DFT results

Within MACE-MPA-0 (machine-learned potential), Ba4HfO12Pb2Zr [I4/mmm, No. 139] (remark: doubtful: the cell and its end members may not have kept one structure) is found to have an energy of mixing from Ba2ZrPbO6 and Ba2HfPbO6 in the P4/mmm structure of -0.019 meV/atom.